DFT results

Crystal, Symmetry, Theory, Remark, Magnetization M [μB/atom], measured
ruthenium trioxide, "Ama2, no. 40", r²SCAN+rVV10, -, 0.0, -
rutile-type iron(II) fluoride, -, r²SCAN+U, -, 0.0, "FeF2 (amorphous): saturation moment per atom = 1.3 μB (film, approximate; saturated at high field, below 21 K, magnetization)"
Al2CuFe3, "Amm2, no. 38", PBEsol, -, 0.9, -
CuSi2O5, "Pmma, no. 51", r²SCAN+U, the magnetic order is undecided, 0.1, -
NbFeO2F4, "P3m1, no. 156", r²SCAN+U+rVV10, -, 0.0, -
RhCoFeSbAs4, "Cmc21, no. 36", r²SCAN+rVV10, -, 0.0, -
WNi2O6, "C2/c, no. 15", r²SCAN+U, the magnetic order is undecided, 0.0, -
CeBN, Cmcm, r2SCAN, the magnetic order is undecided, 0.0, -
NbBi2O5, "P21/c, no. 14", r²SCAN+rVV10, -, 0.0, -
Y2Sr3Si3, "P4/mbm, no. 127", r2SCAN, the magnetic order is undecided, 0.1, -
BeLiSbO4, "Pnma, no. 62", r²SCAN+rVV10, -, 0.0, -
Zn2OTe, "P1, no. 1", r²SCAN+rVV10, -, 0.0, -
Ti2SiN4, Pmma, r²SCAN+rVV10, -, 0.0, -
antimony arsenide, "R-3m, no. 166", r²SCAN+rVV10, -, 0.0, -
Ni6Y3N, "Pmn21, no. 31", r2SCAN, the magnetic order is undecided, 0.0, -
RuCrTiSi, "F-43m, no. 216", r2SCAN, -, 0.5, -
Cr2Se2S, "C2/c, no. 15", r²SCAN+rVV10, -, 1.2, -
SnInNb, "P4/mbm, no. 127", r2SCAN, -, 0.0, -
HfInAg3O5, "C2/m, no. 12", r2SCAN, -, 0.0, -
Ba5Ti2Re2O13, Cmcm, r2SCAN, -, 0.0, -
ZnMnCrTe3, P3m1, r²SCAN+rVV10, -, 0.7, -
FeMoO4, P21, r²SCAN+U, -, 0.2, -
LiCo3C, Pm-3m, PBEsol, -, 0.4, -
FeMo, "R-3m, no. 166", r2SCAN, -, 0.0, -